* Sr₃W₂O₉ (space group C2/c), V_O, at (0.16, 0.01, 0.41), Wyckoff 8f, defect E_form minimized over allowed chemical potentials: r²SCAN with HSE06 band edges (remark: further charges may be stable) E_form at the VBM (q = +2) -5.68 eV, E_form at the VBM (q = +1) -2.26 eV, E_form at the VBM (q = 0) 1.95 eV
* CuGa₃As₂Se₂ (space group P4̄m2), F_Se, growth conditions most conducive to defect formation: r²SCAN with HSE06 band edges E_form at the VBM (q = +1) 1.22 eV, E_form at the VBM (q = 0) 2.19 eV, E_form at the VBM (q = -1) 2.84 eV